According to hybrid DFT (HSE06), orthorhombic ordered InTe₀.₂₅S₀.₇₅ (No. 42) has a crystallographic density Dx of 5.008 g cm⁻³, a mean distance to the closest neighbouring atom of 2.746 Å, a unit cell dimension a of 6.755 Å, a length of lattice vector b of 11.57 Å, a cell length c of 11.59 Å and an avg. distance from Te to its 2 NNs of 2.794 Å.

At the DFT-PBEsol level, Zn replacing Ga (Zn_{Ga}) in orthorhombic Ir₂Ni₅Ga intermetallic (No. 69) (substitution level 1/4) shows a D(E) averaged from about 0.4 eV below to about 0.4 eV above EF of 1.362 states/eV per atom.

At the PET-MAD-S 1.6 (machine-learned potential) level, triclinic Y₄Pt₄GaSn₅ intermetallic (No. 1) shows an average volume per atom of 21.8 A^3/atom.

At the LAK level, rhombohedral cadmium metastannate (CdSnO₃) (No. 161) (remark: doubtful: it includes the strain energy of another functional's geometry) shows a heat of formation of -1.75 eV/atom.

According to SG4, monoclinic Nb₆Sc₄Ge₅As (No. 8) (near configuration) (remark: doubtful: it includes the strain energy of another functional's geometry) has a pair association energy (negative favors association) of -0.154 eV.

According to hybrid DFT (HSE06), Cs8Al8AsTe15 (P1) has a unit cell dimension a of 10.65 Å, a length of lattice vector b of 10.72 Å and a cell length c of 14.06 Å.

At the DFT (r2SCAN) level, orthorhombic ordered Sr₂InAu₃Sn₁.₅Ge₂.₅ (No. 42) shows a D(E) averaged from about 0.4 eV below to about 0.4 eV above EF of 0.271 states/eV per atom and a Sr₂InAu₃Sn₄–Sr₂InAu₃Ge₄ mixing energy (P4̄m2 endmembers as reference) of 5.351 meV/atom.

At the hybrid DFT (HSE06) level, K substituting for Cs (18-fold site) in Cs2PdBi2 (C2/c) (1 in 12) shows a calculated maximum gap around the Fermi energy of 1.018 eV and a calculated E_LUMO − E_HOMO of 1.018 eV.

According to HSEsol, perite BiPbO₂Cl(1 1 0) (t_film = 10.2 Å) has an ionization potential of 6.01 eV.

At the hybrid DFT (HSE06) level, the (1 0 0) face of orthorhombic TiCu₂ intermetallic (No. 63) (t_film = 7.9 Å) shows a work function of 4.90 eV.

At the DFT-PBEsol level, the (11-20) surface of Pb4SnS2Se3 (R-3m) (8.5 Å film) shows a specific surface energy of 0.35 J/m^2.

At the PBEsol+DMFT level, orthorhombic FeNi₃ intermetallic (No. 69) shows a largest lasting magnetic moment of any d shell in the paramagnetic regime of 2.511 μ_B and a largest equal-time local magnetic moment of any d shell of 2.738 μ_B.

At the hybrid DFT (HSE06) level, TaNbCo (Fmmm) shows a D(E) averaged from about 0.4 eV below to about 0.4 eV above EF of 0.597 states/eV per atom.

According to DFT-PBEsol, orthorhombic UWC₂ (uranium tungsten carbide) (No. 62) has a calculated electronic band gap of 0.00 eV.

At the PBEsol+SOC level, Fe substituting for Hg in HgTe (P3221) (1 in 12) (remark: doubtful) shows a calculated maximum gap around the Fermi energy of 0.233 eV. Measurements on undoped HgTe (zincblende, F-43m) find a band gap of 0.0 eV (298 K, zero-gap, direct).

At the DFT-PBEsol level, tetragonal ordered Ga₀.₅Al₀.₅Sb (No. 122) shows a calculated maximum gap around the Fermi energy of 0.742 eV and a calculated E_LUMO − E_HOMO of 0.742 eV.

At the hybrid DFT (HSE06) level, orthorhombic ordered Mg₀.₄Cd₀.₂Hg₀.₄Te (No. 21) shows a heat of formation of -0.64 eV/atom.

According to hybrid DFT (HSE06), a nanosheet of rhombohedral CaBi₂O₄ (calcium bismuth oxide) (No. 166) (thickness 1 layer) has a calculated smallest direct gap of 4.307 eV.

At the DFT (r2SCAN) level, monoclinic YSc₃Al₂N₆ (yttrium scandium aluminum nitride) (No. 8) shows a calculated maximum gap around the Fermi energy of 0.867 eV and a calculated E_LUMO − E_HOMO of 0.867 eV.

According to r²SCAN+rVV10, a nanosheet of orthorhombic VSe₅ (vanadium selenide) (No. 63) (thickness 1 layer) has a calculated electronic band gap of 0.00 eV.

According to DFT (r2SCAN), the (101̄1) face of rhombohedral SrMg₂Cu₂Sn₂ intermetallic (No. 166) (t_film = 11.5 Å) has a mean distance to the closest neighbouring atom of 2.764 Å, a slab thickness d between the centres of the outermost atoms of 10.69 Å and a shortest interatomic distance of 2.501 Å.

At the hybrid DFT (HSE06) level, the (1 0 0) face of tetragonal BaZn₂AlGe (barium zinc aluminum germanide) (No. 107) (t_film = 13.3 Å) shows a calculated electronic band gap of 0.00 eV.

At the DFT (r2SCAN) level, Zn substituting for Ga in Mg4RhGa (I4/mcm) (1 in 4) shows a unit cell dimension a of 6.489 Å, a cell length c of 10.89 Å, an average bond length at the dopant site (10 nearest neighbors) of 2.794 Å and a relative change in mean atomic volume of -0.079 %.

At the DFT (LDA) level, the (1 0 0) face of monoclinic Zr₄Zn₂S (zirconium zinc sulfide) (No. 12) (t_film = 13.3 Å) (remark: doubtful: it includes the strain energy of another functional's geometry) shows a specific surface energy of 2.13 J/m^2.